We ran DFT (r2SCAN) on Mn12Rh4N (P2/m) and found that its states at the Fermi level per eV per atom of its element (Mn 3d) is 0.34, its states at the Fermi level per eV per atom of its element (Rh 4d) is 0.28 and its states at the Fermi level per eV per atom of its element (N 2p) is 0.11.

When tetragonal Ac2CGe2Sc2 (I4/mmm) is calculated with DFT (r2SCAN), the states at the Fermi level per eV per atom of its element (Ac 6d) is 0.12, the states at the Fermi level per eV per atom of its element (Ac 5f) is 0.016, the states at the Fermi level per eV per atom of its element (Sc 3d) is 0.065, the states at the Fermi level per eV per atom of its element (Ge 4s) is 0.001, the states at the Fermi level per eV per atom of its element (Ge 4p) is 0.029 and the states at the Fermi level per eV per atom of its element (C 2p) is 0.029.

We ran DFT (r2SCAN) on Mn5Co (P4/mmm) and found that its states at the Fermi level per eV per atom of its element (Mn 3d) is 0.42 and its states at the Fermi level per eV per atom of its element (Co 3d) is 0.12.

When monoclinic B3PdPt5 (C2/m) is calculated with DFT (r2SCAN), the states at the Fermi level per eV per atom of its element (Pd 4d) is 0.23, the states at the Fermi level per eV per atom of its element (Pt 5d) is 0.25 and the states at the Fermi level per eV per atom of its element (B 2p) is 0.19.

When tetragonal Au2BaSi2 (P4/nmm) is calculated with DFT (r2SCAN), the states at the Fermi level per eV per atom of its element (Ba 5d) is 0.48, the states at the Fermi level per eV per atom of its element (Au 5d) is 0.15 and the states at the Fermi level per eV per atom of its element (Si 3p) is 0.55.

We ran DFT (r2SCAN) on monoclinic Pt5Sc6Sn (P2/m) and found that its states at the Fermi level per eV per atom of its element (Sc 3d) is 0.54, its states at the Fermi level per eV per atom of its element (Pt 5d) is 0.22, its states at the Fermi level per eV per atom of its element (Sn 5s) is 0.043 and its states at the Fermi level per eV per atom of its element (Sn 5p) is 0.31.

We ran DFT (r2SCAN) on orthorhombic AlAu6Cu2 (Fmmm) and found that its states at the Fermi level per eV per atom of its element (Cu 3d) is 0.12, its states at the Fermi level per eV per atom of its element (Au 5d) is 0.088 and its states at the Fermi level per eV per atom of its element (Al 3p) is 0.46.

When tetragonal AsBaBiNi (P4/nmm) is calculated with r²SCAN+rVV10, the states at the Fermi level per eV per atom of its element (Ba 5d) is 0.73, the states at the Fermi level per eV per atom of its element (Ni 3d) is 1.08, the states at the Fermi level per eV per atom of its element (Bi 6s) is 0.039, the states at the Fermi level per eV per atom of its element (Bi 6p) is 0.53, the states at the Fermi level per eV per atom of its element (As 4s) is 0.016 and the states at the Fermi level per eV per atom of its element (As 4p) is 0.68.

When tetragonal TaTi5Zn4 (P4/mmm) is calculated with DFT (r2SCAN), the states at the Fermi level per eV per atom of its element (Ti 3d) is 0.78, the states at the Fermi level per eV per atom of its element (Ta 5d) is 0.60 and the states at the Fermi level per eV per atom of its element (Zn 3d) is 0.008.

When Ag2Au3Sn2 (P-1) is calculated with DFT (r2SCAN), the states at the Fermi level per eV per atom of its element (Ag 4d) is 0.043, the states at the Fermi level per eV per atom of its element (Au 5d) is 0.087, the states at the Fermi level per eV per atom of its element (Sn 5s) is 0.079 and the states at the Fermi level per eV per atom of its element (Sn 5p) is 0.50.

We ran DFT (r2SCAN) on orthorhombic Al2ScZr (Cmmm) and found that its states at the Fermi level per eV per atom of its element (Sc 3d) is 0.84, its states at the Fermi level per eV per atom of its element (Zr 4d) is 0.93 and its states at the Fermi level per eV per atom of its element (Al 3p) is 0.27.

When orthorhombic ordered CaPtAs0.5P0.5 (Pmc21) is calculated with DFT (r2SCAN), the states at the Fermi level per eV per atom of its element (Ca 3d) is 0.063, the states at the Fermi level per eV per atom of its element (Pt 5d) is 0.057, the states at the Fermi level per eV per atom of its element (As 4s) is 0.007, the states at the Fermi level per eV per atom of its element (As 4p) is 0.038 and the states at the Fermi level per eV per atom of its element (P 3p) is 0.083.

We ran DFT (r2SCAN) on rhombohedral C3In2Ti5 (R-3m) and found that its states at the Fermi level per eV per atom of its element (Ti 3d) is 0.47, its states at the Fermi level per eV per atom of its element (In 5s) is 0.033, its states at the Fermi level per eV per atom of its element (In 5p) is 0.13 and its states at the Fermi level per eV per atom of its element (C 2p) is 0.029.

We ran DFT (r2SCAN) on tetragonal Ga4Ni5V (P4/mmm) and found that its states at the Fermi level per eV per atom of its element (V 3d) is 1.08, its states at the Fermi level per eV per atom of its element (Ni 3d) is 0.55, its states at the Fermi level per eV per atom of its element (Ga 4s) is 0.039 and its states at the Fermi level per eV per atom of its element (Ga 4p) is 0.22.

When tetragonal AlMoV2 (P4/mmm) is calculated with DFT (r2SCAN), the states at the Fermi level per eV per atom of its element (V 3d) is 0.89, the states at the Fermi level per eV per atom of its element (Mo 4d) is 0.27 and the states at the Fermi level per eV per atom of its element (Al 3p) is 0.085.

We ran DFT (r2SCAN) on La4YPd15 (P4/mmm) and found that its states at the Fermi level per eV per atom of its element (La 5d) is 0.34, its states at the Fermi level per eV per atom of its element (La 4f) is 0.028, its states at the Fermi level per eV per atom of its element (Y 4d) is 0.29 and its states at the Fermi level per eV per atom of its element (Pd 4d) is 0.058.

We ran DFT (r2SCAN) on tetragonal As2O2TiY2Zn (P-4m2) and found that its states at the Fermi level per eV per atom of its element (Y 4d) is 0.19, its states at the Fermi level per eV per atom of its element (Ti 3d) is 1.75, its states at the Fermi level per eV per atom of its element (Zn 3d) is 0.018, its states at the Fermi level per eV per atom of its element (As 4s) is 0.003, its states at the Fermi level per eV per atom of its element (As 4p) is 0.24 and its states at the Fermi level per eV per atom of its element (O 2p) is 0.031.

We ran DFT (r2SCAN) on hexagonal FeGa3Y2 (P63/mmc) and found that its states at the Fermi level per eV per atom of its element (Y 4d) is 0.67, its states at the Fermi level per eV per atom of its element (Fe 3d) is 0.89, its states at the Fermi level per eV per atom of its element (Ga 4s) is 0.038 and its states at the Fermi level per eV per atom of its element (Ga 4p) is 0.20.

We ran DFT (r2SCAN) on monoclinic O8RbRu2Sr (C2/m) and found that its states at the Fermi level per eV per atom of its element (Sr 4d) is 0.083, its states at the Fermi level per eV per atom of its element (Ru 4d) is 1.00 and its states at the Fermi level per eV per atom of its element (O 2p) is 0.37.

When orthorhombic AsPtSc2 (Amm2) is calculated with DFT (r2SCAN), the states at the Fermi level per eV per atom of its element (Sc 3d) is 0.50, the states at the Fermi level per eV per atom of its element (Pt 5d) is 0.11, the states at the Fermi level per eV per atom of its element (As 4s) is 0.005 and the states at the Fermi level per eV per atom of its element (As 4p) is 0.053.

When monoclinic Co3Ir2Ni2 (C2/m) is calculated with DFT (r2SCAN), the states at the Fermi level per eV per atom of its element (Co 3d) is 0.85, the states at the Fermi level per eV per atom of its element (Ni 3d) is 0.57 and the states at the Fermi level per eV per atom of its element (Ir 5d) is 0.52.

We ran DFT (r2SCAN) on AuTeO4 (P21/c) and found that its states at the Fermi level per eV per atom of its element (Au 5d) is 0.14, its states at the Fermi level per eV per atom of its element (Te 5s) is 0.017, its states at the Fermi level per eV per atom of its element (Te 5p) is 0.004 and its states at the Fermi level per eV per atom of its element (O 2p) is 0.040.

When rhombohedral Hf2V9Zr (R-3m) is calculated with DFT (r2SCAN), the states at the Fermi level per eV per atom of its element (Hf 5d) is 1.07, the states at the Fermi level per eV per atom of its element (Zr 4d) is 1.12 and the states at the Fermi level per eV per atom of its element (V 3d) is 0.97.

When tetragonal AgCuZn2 (P4/mmm) is calculated with DFT (r2SCAN), the states at the Fermi level per eV per atom of its element (Cu 3d) is 0.061, the states at the Fermi level per eV per atom of its element (Ag 4d) is 0.033 and the states at the Fermi level per eV per atom of its element (Zn 3d) is 0.005.